Computed values

At the GGA-PBEsol level, ZrBeB (P63/mmc) shows an Allen–Dynes logarithmic average frequency of 35.9 meV, a λ_L (clean limit) of 44 nm, an intrinsic coherence length ξ_0 of 655 nm and a product λ⟨ω²⟩ of EPC constant and mean square phonon frequency of 891 meV².